Computed values

Within DFT (r2SCAN), the (001) surface plane of Pr2MoC2 (P4_2/mnm) is found to have an adsorption energy of H by r2SCAN of -0.89 eV.